an O vacancy in amorphous In-Zn oxide (In:Zn = 1:5), 150-atom sample no. 3 | HISS (remark: a learned potential made the glass; not checked against measurements; corrected for the glass's own relaxation) | depth of the thermodynamic transition level ε(+2/0) below the CBM, using the most stable site for each charge: -0.12 eV